Simulation summary

H-covered Si(001)-2×1, with one Sn atom as the first atom's partner in its dimer, reaction H* + H* → H2(g) (recombinative desorption) at neighbouring atoms of two dimers in one row (Si-H and Si-H), 2.36 nm² cell | r2SCAN+rVV10 (remark: this method missed its lab check on barriers) | activation barrier 2.35 eV | ΔE‡_rev (adsorbed products) 0.07 eV | Ea,overall incl. desorption (largest energy increase from any state to a later one) 2.35 eV
otherwise H-covered Si(001)-2×1, reaction SiH3* + H* → SiH2* + H2(g) (elimination from an adsorbed fragment; the group's H leaves with the other site's H, and its Si atom bonds to that site) at neighbouring atoms of two dimers in one row (Ge-SiH3 and Ge-H), 2.36 nm² cell | r2SCAN+rVV10 (remark: not checked against measurements) | activation barrier 2.45 eV | ΔE‡_rev (adsorbed products) 1.43 eV
β-Si3N4(0001) slab capped with 6.0 NH2/nm² and 6.0 NH/nm², etch step (*N)2(*NH)GeF + HCl(g) → (*N)2GeClF···*NH2 (HCl adding across the Ge-N back bond (to *NH); Ge in place of the reacting Si atom), 1.50 nm² cell | RPBE//r2SCAN+rVV10 (remark: r2SCAN+rVV10 missed its lab check on barriers; a higher saddle may lie on the way; a proton is already shared or passed in the adsorbed state) | forward barrier from the adsorbed state 1.29 eV
bare TiN(100), reaction Ru(tmm)(CO)3 → Ru(tmm)(CO)2* + CO* (Ru(tmm)(CO)3 = tricarbonyl(trimethylenemethane)ruthenium) at a full inhibitor layer of butanethiol (bound by BuSH → C4H9S* + ½ H2; 5.6 per nm²), 1.78 nm² cell | optB88-vdW//r2SCAN+rVV10 (remark: not checked against measurements; from a constrained structure, not a true saddle; its electronic state is in doubt; the inhibitors move aside, over an unknown barrier; the reference layer relaxed to a lower form) | activation energy Ea referenced to the adsorbed state 5.87 eV
hydroxylated α-cristobalite SiO2(101) with 4.9 single silanols per nm², reaction O-SiH3* + N2O → O-SiH2(OH)* + N2 (oxidant's insertion; following O-H* + SiH3(NiPr2) → O-SiH3* + HNiPr2; the grafted Si is bonded to one O of the surface), 1.63 nm² cell | RPBE//r2SCAN+rVV10 (remark: not checked against measurements) | Ea (relative to the adsorbed state) 1.97 eV | transition state energy with respect to the isolated reactants 2.03 eV | ΔE‡_rev (adsorbed products) 5.57 eV | Ea,overall incl. desorption (largest energy increase from any state to a later one) 2.03 eV
amorphous HfO2 with 6.7 OH per nm², reaction O-H* + Hf(NEtMe)4 → O-Hf(NEtMe)3* + HNEtMe (Hf(NEtMe)4 = tetrakis(ethylmethylamido)hafnium) at a full inhibitor layer of acetylacetone (enol) (bound by Hacac + OH* → C5H7O2* + H2O; 3.3 per nm²), less one molecule per cell,, 1.19 nm² cell | ωB97M-V//r2SCAN+rVV10 (remark: not checked against measurements; crowded by its periodic images; one patch of a glass that a learned potential made) | activation energy Ea referenced to the adsorbed state 1.40 eV
clean W(110), reaction Zr(NMe2)4 → C8H23N4Zr* + H* (by C-H scission; Zr(NMe2)4 = tetrakis(dimethylamido)zirconium), 1.13 nm² cell | r2SCAN+rVV10 (remark: this method missed its lab check on barriers) | activation energy Ea referenced to the adsorbed state 0.39 eV | TS energy relative to separated reactants -3.78 eV
AlN(0001) surface with hydrogen adatoms, reaction Mg(C5H5)2(g) + H* → MgC5H5* + C5H6(g) (exchange with a surface group; the molecule's C atom bonds to the surface group's H atom, and the rest of the molecule stays on the surface) at a surface Al atom, H on three top atoms in four, 1.00 nm² cell | rev-vdW-DF2//r2SCAN+rVV10 (remark: not checked against measurements) | reaction barrier starting from an intermediate, E_act 2.01 eV | transition state energy with respect to the isolated reactants -0.17 eV